First-principles data

## Gd2TaNbO8 in P2
GGA-PBEsol results
cell parameter a: 5.148 angstrom
b-axis length: 5.465 angstrom
c: 5.332 angstrom
D_calc: 7.986 g/cm³
average nearest-neighbor distance: 1.980 angstrom
interaxial angle β in the conventional cell: 96.73 °

## Al5PSb4 in I-4, at 4.5 GPa
HSE results
theoretical E_g (direct): 2.055 eV
hole effective mass (harmonic mean over directions): 0.272 mₑ